With ωB97M-V//ωB97X-D3(BJ), we obtain for gaseous SbMe2(NiPr2) (name: (diisopropylamido)dimethylantimony) a N 2p contribution to the orbital from which the electron is removed in vertical ionisation of 72 %, a C 2p contribution to the orbital from which the electron is removed in vertical ionisation of 19 %, a C 2s contribution to the orbital from which the electron is removed in vertical ionisation of 4 % and a √⟨r²⟩ of the orbital emptied upon vertical ionization of 1.7 angstrom. Calculations on gaseous ScH(NMe2)2 (name: bis(dimethylamido)hydridoscandium) with ωB97M-V//ωB97X-D3(BJ) yield a N 2p contribution to the orbital from which the electron is removed in vertical ionisation of 70 %, a H 1s contribution to the orbital from which the electron is removed in vertical ionisation of 18 %, a Sc 3d contribution to the orbital from which the electron is removed in vertical ionisation of 6 % and a √⟨r²⟩ of the orbital emptied upon vertical ionization of 1.6 angstrom.